Calculated properties

tetragonal CsPt₄Cd₄ in P4/mmm / DFT-r2SCAN / cell volume per atom 21.4 Å^3/atom